Simulation summary

indium zinc oxide (amorphous, 1 In per 5 Zn), O atom (neighbours Zn at 1.94 Å (which has 4 O), Zn at 1.95 Å (4 O), In at 2.11 Å (5 O); 3.9 Å from the defect) at an O vacancy (charge 0; the missing O was bonded to 1 In and 3 Zn; nearest metals Zn at 1.6 Å, Zn at 2.1 Å, Zn at 2.3 Å, In at 2.6 Å and Zn at 3.3 Å) by HSE06 on r²SCAN geometries (remark: such values missed their lab check; a learned potential made the glass) -> C_Q(¹⁷O) -3.89 MHz, EFG asymmetry parameter η 0.75
amorphous In-Ga oxide (In:Ga = 3:1), In atom (neighbours O at 2.05, 2.15, 2.21, 2.25 and 2.32 Å; H at 1.94 Å; nearest metal In at 3.01 Å; 1.94 Å from the defect) at an O vacancy holding one H (charge +1; as H on metal; the missing O was bonded to 4 In; nearest metals In at 2.2 Å, In at 2.4 Å, In at 2.6 Å, In at 2.7 Å and Ga at 2.9 Å) by r²SCAN ΔSCF (remark: not checked against measurements; a learned potential made the glass; without the cell's charged background, about 0.2 eV higher per unit of positive charge) -> In 3d chemical shift in binding energy, referenced to the average of all In sites in the defect-free film -0.06 eV
hydroxylated α-Al$_2$O$_3$(0001) surface with 15.3 bridging OH groups per nm², O atom (in C4H10AlO4; bonded to O and C) of the adsorbed product of the step O-AlMe(OiPr)* + O3 → O-AlMe(OCMe2-OOOH)* (earlier: AlMe2(OiPr) monomer binds at O-H and loses Me as CH4), coverage 0.73 × 10¹⁴ cm⁻² by r²SCAN+rVV10 (remark: the product may have lower forms) -> O–O bond length 1.42 Å, bond distance R(O–C) 1.47 Å, height relative to the topmost heavy atom of the surface before adsorption 4.2 Å
a bilayer of GaSe-type Ga2SeTe (Se-Ga-Ga-Te from the bottom) on GaSe-type Ga2SeTe (Te-Ga-Ga-Se from the bottom) sliding from AbbA BccB to AbbA CaaC stacking, sites lettered from the bottom, anions in capitals by r²SCAN+rVV10 (remark: not checked against measurements) -> shear domain-wall energy per unit length in the FK model 0.724 eV/nm, tensile DW energy (FK model) 1.176 eV/nm, tensile domain wall width (Frenkel-Kontorova model) 6.55 nm
ZrAl (Cmcm), interstitial C next to a vacancy of Zr, in a hole beside the vacant site by r²SCAN + defect scattering theory (remark: not checked against measurements) -> Tr(Δρ$_0$)/(3c) (c → 0) 50.9 μΩ cm per at.%, a-axis residual resistivity per atomic percent in the dilute limit 23.6 μΩ cm per at.%, Δρ$_0$,b/c in the dilute limit 68.0 μΩ cm per at.%, Δρ$_0$,c per at.% in the dilute limit 61.1 μΩ cm per at.%
palladium diffusion along the coincidence-site-lattice interface between rhodium (111) and titanium-terminated TiN(111), commensurate 16:13 interface supercell, rotated 13.9°, TiN strained -0.4%/-0.4% by PBEsol (remark: the same calculation in r2SCAN missed its lab check; an idealized interface; metastable, as the host can rebuild around the defect) -> relative energy of the substitutional Pd–vacancy pair on Rh sites, referenced to the most stable Pd state there 1.48 eV
gallium zinc oxide (amorphous, 1 Ga per 2 Zn), O atom (bonded to 2 Ga and 1 Zn; 2.88 Å from the defect) at an O vacancy (charge +2; the missing O was bonded to 2 Ga and 2 Zn; nearest metals Zn at 2.1 Å, Ga at 2.5 Å, Ga at 2.6 Å, Ga at 2.6 Å and Zn at 2.7 Å) by r2SCAN (remark: such values missed their lab check; a learned potential made the glass) -> C_Q(¹⁷O) 4.56 MHz, EFG asymmetry parameter η 0.22
bare cubic TaN(100), distorted, Pt atom (bonded to 4 C, and to Ta of the surface) of intact adsorbed Pt(MeCp)Me3, coverage 0.65 per nm² by PBEsol ΔSCF on r²SCAN+rVV10 geometries (remark: not checked against measurements; the thin slab distorts; the surface is metastable, as it has a lower form; partly dissociated, with a bond stretched by over 18%; the slab is probably too thin, so it may be 0.4 eV off; less sure for a transition metal in a compound) -> core-level Pt 4f7/2 binding-energy shift (relative to Pt bonded to 8 C in gaseous Pt(MeCp)Me3, after adding the adsorbate-free surface's work function) -2.47 eV
an O vacancy near the interface of amorphous SiO2 on β-Ga2O3(-201), 5.1 Å into the amorphous SiO2 from interface 1, total charge 0, reaction: Si-Si + H2 → Si-H + H-Si by RPBE + transition-state theory with a kT/h prefactor (remark: one path at one site in one model; the reactants have a lower arrangement; not checked against measurements) -> lg(k$_f$/s⁻¹), ZPE-corrected, at 125 °C -7.4, lg(k$_f$/s⁻¹), ZPE-corrected, at 400 °C 1.2
baddeleyite (ZrO$_2$), iron on the zirconium site, net spin moment: 6 μB for charge +2, 5 μB for charge +1 by HSE06 (remark: such energies were too low in their lab check) -> vertical emission energy for radiative electron capture at charge state +2 3.68 eV
SnSSe/SnS$_2$ heterobilayer (SnSSe on top, ordered Se-Sn-S from the bottom) at the midpoint between the AbC AbC and AbC BcA stackings, sites labeled bottom to top, uppercase for anions and lowercase for cations, strained to the same lattice parameter by HSE06-D3(BJ) on r²SCAN+rVV10 geometries (remark: not checked against measurements) -> change in electrostatic potential from the bottom vacuum to the top vacuum -300.6 mV
bulk ZnO (P63mc) in which arsenic occupies 2.78% of the zinc positions (impurity density 1.2×10²¹ cm⁻³), q = 0 dopants in a periodic supercell, undoped-host r2SCAN lattice parameters, site symmetry C$_s$, scalar-relativistic by LAK on r²SCAN geometries (remark: the same calculation in HSE06 missed its lab check; another form is close in energy, and other methods may prefer it) -> calculated Δ(E$_C$ − E$_V$) on doping for the host-like band edges 0.261 eV
monolayer MoS$_2$, one impact of a neutral 5 eV O atom, incident along the normal, aimed at a point 0.1 Å from the highest Mo atom, on a line that passes 1.77 Å from S at the top and 1.80 Å from S at the top, slab at 0 K, at the moment of the greatest force on the projectile by RPBE on r²SCAN geometries (remark: not checked against measurements; one trajectory, not a mean) -> potential energy V (zero for the slab at rest with the projectile far away) 2.13 eV
HfO$_2$ (Pca2$_1$), silicon–silicon defect pair (Si$_\text{Hf}$–Si$_\text{Hf}$), charge -1, spin 1/2, about C1 symmetry, nucleus: Si with 6 O at 1.79 to 1.87 Å, part of the defect, 3.12 Å from the atom with the most spin by HSE06 (remark: this charge is never the stable one; the electron may be partly the host's own; the isotropic part lacks core polarization) -> Si-29 contact hyperfine constant -37.8 MHz, anisotropic ²⁹Si hyperfine constant b (A∥ = a + 2b) -1.90 MHz
3C-SiC, manganese on the silicon site, net spin moment: 3 μB for charge 0, 4 μB for charge -1 by DD-r²SCAN -> transition level ε(0/-) measured from the VBM 1.76 eV, transition level ε(0/-) measured down from the CBM 0.84 eV
the reaction AlCl* → Al* + Cl* on Al/Cu-terminated θ-CuAl2(101) by RPBE//rev-vdW-DF2 -> transition-state energy relative to the adsorbed reactant 0.57 eV, TS energy vs. gas-phase reactant -1.12 eV
wurtzite AlN (P63mc), Tc on Al's site, charge -1, spin 5/2, about C3v symmetry, nucleus: N with 3 Al at 1.84 to 1.85 Å and 1 Tc at 2.14 Å, 2.14 Å from the atom with the most spin by PBEsol on HSE06 geometries -> isotropic hyperfine parameter A$_{iso}$ of ¹⁴N 0.96 MHz, nitrogen-14 anisotropic hyperfine parameter (A∥ − a)/2 0.00 MHz, ¹⁴N quadrupole coupling constant e²qQ/h 0.49 MHz, net unpaired spin inside the atomic Voronoi polyhedron 0.196 electrons
Cd-doped Ge (Fd-3m, 6.8×10²⁰ cm⁻³, 1.56 at.% substitutional Cd), neutral dopants arranged periodically, fixed undoped r2SCAN cell, without spin-orbit interaction, E$_c$ evaluated at L by TASK on r²SCAN geometries (remark: the same calculation in HSE06 missed its lab check; the band edge that is followed isn't the host's outermost in this method) -> calculated energy gap change of the dopant-free host with an equal number of holes in a homogeneous neutralizing background 0.017 eV
(Mg, Hf)-codoped w-AlN with Mg on 16.7% and Hf on 16.7% of cation sites, (0001) epitaxial film, biaxial strain of -1%, alloy modelled by one Al$_{32}$Mg$_8$Hf$_8$N$_{48}$ SQS, spatially uniform P reversal passing through hexagonal BN-like layers by HSE06 on r²SCAN+rVV10 geometries (remark: not checked against measurements) -> ferroelectric switching barrier 325.9 meV per formula unit
amorphous SiO$_2$ surface model (OH coverage = 4.1 nm⁻²), band of the bend of OH bonded to Si (mixed with the motion of the slab's own bonds; the 3rd highest in wavenumber of 3 such; one mode per cell) at the reacting site before the step O-H* + O-Hf(OH)3* → (O)2Hf(OH)2* + H2O (earlier: HfCl4 binds at O-H and loses Cl as HCl, then H2O replaces the grafted group's Cl with OH, releasing HCl (three times)), cell area 1.5 nm² by r²SCAN+rVV10 (remark: one small patch, and a learned potential made the glass) -> contribution of the assigned motion to the band 73 %
CH$_3$F(ads) → CH$_3$(ads) + F(ads) on Ti$_5$Si$_3$(0001) with mixed Si/Ti termination by r²SCAN+rVV10//rev-vdW-DF2 (remark: the same calculation in rev-vdW-DF2 missed its lab check; run without spin, with rev-vdW-DF2's change with spin added; the program warned about an electronic state) -> transition-state energy relative to the adsorbed reactant 0.54 eV, TS energy vs. gas-phase reactant -0.15 eV
InGaZnO$_4$ in the amorphous state, reaction In-O + NH3 → In-NH2 + H-O of one molecule with one In-O bond, single 2.09 Å bond chosen for low E$_{TS}$, 5 O around the attacked In, 1 Zn and 2 In around the leaving O, whose other bonds make 93° and 132° with this one by transition-state theory on r²SCAN+rVV10 (remark: not checked against measurements; a learned potential made the glass; other bonds change too; rough, as the saddle's unstable mode wasn't resolved; a higher saddle may lie on the way; no tunnelling or back reaction) -> log10 of the attempt frequency in s⁻¹ at 25 °C, including the zero-point energy factor 14.7, log10 of the attempt frequency in s⁻¹ at 400 °C, including the zero-point energy factor 13.6, log10 of the attempt frequency in s⁻¹ at 900 °C, including the zero-point energy factor 13.2
planar-constrained hexagonal h-AlN with 8.33% of the cations replaced by Be and 8.33% by Hf, unstressed, disorder represented by a single Al$_{40}$Be$_4$Hf$_4$N$_{48}$ quasirandom cell by HSE06 on r²SCAN+rVV10 geometries (remark: this method missed its lab check) -> calculated bandgap energy (counting any defect levels) 3.43 eV
N_O defect near the interface between amorphous HfO$_2$ and the amorphous InGa$_3$Zn$_2$O$_8$ beneath it, interface 1, depth 0.1 Å into a-InGa$_3$Zn$_2$O$_8$, CN(Hf) = 2, CN(In) = 1 by HISS (remark: one site in one model; one charge is only metastable; the glass itself may hold the carrier; includes a wider rearrangement of the stack; not converged with the cell's size; its depth differs with its charge; the same calculation in HSE06 missed its lab check) -> E$_t$ − E$_v$ (+2/+1), a-InGa$_3$Zn$_2$O$_8$ 4.03 eV
β-Ga2O3 (C2/m), Ca on Ga's site next to a vacancy of Ga, on the Ga site with 4 O neighbours at a mean 1.84 Å and the Ga site with 4 O neighbours at a mean 1.84 Å, net spin 4 μB at charge +2 and 3 μB at charge +1, in a metastable form at charge +1 by HISS (remark: it has rearranged away from the named sites; one charge is never the lowest (negative U); the same atoms are lower as another defect; the spin is unsure; such values missed their lab check) -> E$_{rel}$ (q = +2, from the q = +1 geometry) 1.44 eV, Huang-Rhys parameter for charge state +2, from the relaxed geometry of charge state +1 36, effective harmonic phonon energy of the q = +2 potential energy curve in the +2/+1 configuration coordinate diagram 35 meV, E$_{rel}$ (q = +1, from the q = +2 geometry) 1.50 eV, Huang-Rhys parameter for charge state +1, from the relaxed geometry of charge state +2 34, effective harmonic phonon energy of the q = +1 potential energy curve in the +2/+1 configuration coordinate diagram 39 meV
a shorted capacitor of wurtzite Al0.67Sc0.33N (0001) between Mo(110) electrodes, 8 cation planes thick, ordered alloy with zigzag chains of the rarer cation, bcc Mo strained to fit the film, abrupt single-domain model, with 1/3 N removed and 1/3 O added for each outermost cation at its top interface, polarized toward the top interface, at the interface that the polarization points toward by r²SCAN+rVV10 (remark: not checked against measurements) -> 2D density of Al(film)···Mo(electrode) close contacts 16.9 per nm², minimum distance between Al in the film and Mo in the electrode 2.66 Å, average Al(film)–Mo(electrode) contact distance 2.90 Å, 2D density of Sc(film)···Mo(electrode) close contacts 15.7 per nm², minimum distance between Sc in the film and Mo in the electrode 2.74 Å, average Sc(film)–Mo(electrode) contact distance 3.40 Å
Cd-doped wurtzite ZnS with Cd on 25% of cation sites, stress-free, single Zn$_{36}$Cd$_{12}$S$_{48}$ special quasirandom structure, lowest-barrier path found without constraints for polarization reversal in 48 formula units by PBEsol (remark: not checked against measurements) -> ferroelectric switching barrier 74.6 meV per formula unit
reaction Si2Cl6* → SiCl2SiCl3* + Cl* on Si-terminated PtSi(011) (axes b < a < c) precovered with 3.8 CH2CHCH2 per nm², surface cell area 1.58 nm² by harmonic transition-state theory on optB88-vdW//rev-vdW-DF2 (remark: the same calculation in rev-vdW-DF2 missed its lab check on clean surfaces' barriers; the barrier may be too high, as the path starts above the reactants' lowest state; the barrier may be too low, as DFT didn't follow the whole path; may be too fast, as any rise to the separated fragments isn't counted) -> log10(k$_1$/s⁻¹), forward step, T = 200 °C 1.7, log10(k$_1$/s⁻¹), forward step, T = 300 °C 3.7, log10(k$_1$/s⁻¹), forward step, T = 400 °C 5.1, log10 of the reactive uptake coefficient at 300 °C, excluding site blocking by the layer -6.2
gaseous YH(OiPr)2, name: hydridodiisopropoxoyttrium by G0W0@ωB97X-D3(BJ)//ωB97X-D3(BJ) (remark: not checked against measurements) -> electron binding energy of occupied level 13, numbered downward from the highest with degenerate levels taken together 29.2 eV, electron binding energy of occupied level 14, numbered downward from the highest with degenerate levels taken together 32.6 eV
amorphous indium gallium zinc oxide with an atomic ratio of In:Ga:Zn = 1:3:6, Zn atom (neighbours O at 1.90, 1.91, 2.05 and 2.09 Å; nearest metal Zn at 2.88 Å; 2.42 Å from the defect) at interstitial H (charge +1; as a hydroxyl; nearest metals Zn at 2.3 Å, Zn at 2.4 Å, Zn at 2.8 Å, Zn at 2.9 Å and In at 2.9 Å) by r²SCAN ΔSCF (remark: not checked against measurements; a learned potential made the glass; without the cell's charged background, about 0.2 eV higher per unit of positive charge) -> Zn 2p chemical shift in binding energy, referenced to the average of all Zn sites in the defect-free film -0.08 eV
H-terminated Si(111) (one H per surface Si atom), etch step (*Si)3Si• + C2F6(g) → (*Si)3SiF + CF3(CF2)(g) (the dangling bond taking F from C2F6), 1.15 nm² surface cell by rev-vdW-DF2//r²SCAN+rVV10 (remark: r2SCAN+rVV10 missed its lab check on barriers; semilocal DFT tends to lower or remove radicals' barriers) -> E$_a$ (from the adsorbed state) 0.85 eV, E(TS) − E(separated reactants) 0.68 eV, E$_a$,rev (from adsorbed products) 1.33 eV, overall energy barrier (largest increase from any state to a subsequent one, including desorption) 0.85 eV
vacancy-compensated 12.5 cation% Al-doped ZrO$_2$ in the polar Pca21 structure (3.12% of O sites vacant, dopants grouped on neighbouring cation sites), σ = 0, Zr$_{28}$Al$_4$O$_{62}$ simulation cell, monodomain, direction 1 = longest axis, direction 3 = +P defined from the fluorite structure by LDA (remark: not checked against measurements) -> piezoelectric stress constant e33 -2.50 C m⁻², piezoelectric stress constant e31 -1.07 C m⁻², piezoelectric stress constant e32 -2.24 C m⁻², piezoelectric stress constant e15 -0.04 C m⁻², piezoelectric stress constant e24 0.63 C m⁻²